Computed values

At the HISS level, a Si dangling bond (backed by three Si, a centre of the Pb family) with added O near the interface of SiO₂ on (001) silicon (model 3) (0.9 angstroms inside the silicon from interface 1) (remark: one site in one model; one charge is only metastable; a lower structure may be missing; the passivant also bonds to other atoms; includes a wider rearrangement of the stack; its rebonding leaves an atom further out short of a bond; the same calculation in HSE06 missed its lab check) shows a (0/-1) charge transition level above the Si VBM of 1.51 eV. At the TASK level, a Si vacancy with 2 added H atoms near the Si₄O₅N₂/Si(001) interface (1.0 angstroms inside the silicon from interface 1) (remark: one site in one model; one charge is only metastable; the same calculation in HSE06 missed its lab check) shows a (+2/+1) charge transition level above the Si VBM of -0.30 eV and a (-1/-2) charge transition level above the Si VBM of 1.44 eV. According to HISS, an O vacancy with added H near the interface of Al-doped HfO₂/SiO₂ on Si(001) (0.5 Å into the amorphous SiO2 from interface 2, the first interface of SiO2 with HfO2) (remark: one site in one model; the passivant doesn't stay bonded at the defect; includes a wider rearrangement of the stack; the same calculation in HSE06 missed its lab check) has a (+1/-1) charge transition level above the Si VBM of 0.92 eV. According to HISS, H-decorated N_Si near the (001) Si–HfO₂ interface (1.8 Å deep in Si, interface 1, top HfO₂/Si(001) interface) (remark: one site in one model; a metastable level in HSE06; the passivant doesn't stay bonded at the defect; includes a wider rearrangement of the stack; the same calculation in HSE06 missed its lab check) has a (+2/+1) charge transition level above the Si VBM of 0.10 eV. According to TASK, nitrogen vacancy near the Si₂N₂O/Si(001) interface (3-coordinated site (all Si) in amorphous Si₂N₂O, 0.4 Å away from interface 1) (remark: one site in one model; a metastable level in HSE06; the same calculation in HSE06 missed its lab check) has a (0/-1) charge transition level above the Si VBM of 0.98 eV. According to hybrid DFT (HSE06), a Si vacancy near the Al₂O₃/Si(001) interface (Si region, 8.6 Å from its upper (001) boundary with Al₂O₃ (interface no. 1), 4 Si in the site's first coordination shell) (remark: one site in one model; one charge is only metastable; a nearby site is lower; a lower state of another sort isn't counted; this method missed its lab check) has a (+2/+1) charge transition level above the Si VBM of -0.29 eV, a separation of the Si conduction-band bottom from the +2/+1 charge-state transition level, E_CBM − ε of 1.42 eV, a (+2/+1) charge transition level above the VBM of amorphous Al₂O₃ of 1.92 eV and an E_CBM(a-Al₂O₃) − ε(+2/+1) of 3.51 eV.